First-principles data

When the (111) L12 Rh3Nb surface (4.4 Å slab) is calculated with r2SCAN meta-GGA, the E_vac − EF is 4.82 eV.
When the (010) surface of Cs4RuO4 [C2/m] (13.2 Å film) is calculated with DFT-LDA, the magnetization M is 0.22 μB/atom.
We ran r2SCAN meta-GGA on La_Sr (next to 5 Ga and 2 Ge) in Ga3Sr4Ge [Pmm2] (1 of 16 replaced) and found that its unit-cell parameter a is 4.353 Å, its b lattice parameter is 4.736 Å, its lattice constant c is 11.79 Å, its ⟨dNN⟩ (dopant site, 7-fold coordination) is 3.301 Å and its volume change per atom is -0.664 %.
When the (100) Ru5Nb3Ti2 surface [C2/m] (12.9 Å slab) is calculated with HSE06 hybrid DFT (remark: doubtful: it includes the strain energy of another functional's geometry), the surface formation energy is 2.58 J/m^2.
When the (110) Mg3BN3 surface [P4/mmm] (8.7 Å slab) is calculated with r2SCAN meta-GGA, the surface formation energy is 0.83 J/m^2.
We ran vdW-DF-cx on Sc_Nb in fergusonite NbYO4 (1 of 4 replaced) (remark: doubtful: it includes the strain energy of another functional's geometry) and found that its ΔE_sub is 3.24 eV.
We ran HSE06 hybrid DFT on Pd5NiCo6Fe4 [P-1] and found that its calculated Eg is 0.00 eV.
In the lab, undoped SiC (21R, R3m) shows a band gap of 2.86 eV (4.2 K, indirect, exciton gap (exciton binding energy not added)). We ran DFT-LDA on Br substituting for C (site 1 of 7) in 21R-SiC [R3m] (3.57% Br) and found that its calculated largest energy gap near the Fermi level is 0.847 eV and its calculated E_gap (HOMO-LUMO) is 0.000 eV.